Calculated properties

formula	case	theory	remark	result
α-cristobalite SiO2(101) with 4.9 single silanols per nm²	etch step (*O)3Si(OH) + HF(g) + MeOH(g) → (*O)3SiF + CH3OH(g) + H2O(g) (HF replacing OH, with MeOH as the proton's relay), 1.63 nm² cell	RPBE//r²SCAN+rVV10	not checked against measurements	co-adsorption energy of both molecules before reaction (negative if bound) -0.67 eV; reaction energy (from the separated reactants to the separated products) -0.43 eV; reaction energy (from the separated reactants to the adsorbed products, before desorption) -0.90 eV; desorption energy of both gaseous products 0.47 eV
hydrogen-terminated silicon (110) with one Si-H bond per top-layer atom	etch step (*Si)SiF3 + HF(g) + HF(g) → *SiH + HF(g) + SiF4(g) (HF breaking the last Si-Si back bond, with a second HF as the proton's relay; once the site has reacted with 2 HF), cell area 1.25 nm²	r²SCAN+rVV10	not checked against measurements	co-adsorption energy of both molecules before reaction (negative if bound) -0.66 eV
β-Si3N4(0001) surface with 6.0 NH2 groups and 6.0 NH groups per nm²	etch step (*N)2(*NH)ZrF + HF(g) + H2O(g) → (*N)2ZrF2···*NH2 + H2O(g) (HF adding across the Zr-N back bond (to *NH), with H2O as the proton's relay; Zr in place of the reacting Si atom; the site also has a dative bond to *NH), cell area 1.50 nm²	HSE06-D3(BJ)//r²SCAN+rVV10	not checked against measurements	co-adsorption energy of both molecules before reaction (negative if bound) -1.17 eV; reaction energy (from the separated reactants to the separated products) -1.57 eV; reaction energy (from the separated reactants to the adsorbed products, before desorption) -1.84 eV; desorption energy of the gaseous product 0.27 eV
(100) surface of Si0.5Ge0.5 whose dimers each carry OH on silicon and H on germanium, on alternate sides of the row	etch step (*Ge)(*GeH)(*Si)Si(OH) + HF(g) + H2O(g) → (*Ge)(*GeH)(*Si)SiF + H2O(g) + H2O(g) (HF replacing OH, with H2O as the proton's relay), reactant geometry at Si: r(Si–O) = 1.66, r(Si–Si) = 2.36, r(Si–Ge) = 2.40 and 2.47 Å, scissile bond 1.66 Å, A_cell = 1.22 nm²	HSE06-D3(BJ)//r²SCAN+rVV10 with a CCSD(T) cluster correction	not checked against measurements; one random arrangement of the alloy	co-adsorption energy of both molecules before reaction (negative if bound) -1.12 eV; reaction energy (from the separated reactants to the separated products) -0.38 eV; reaction energy (from the separated reactants to the adsorbed products, before desorption) -1.10 eV; desorption energy of both gaseous products 0.72 eV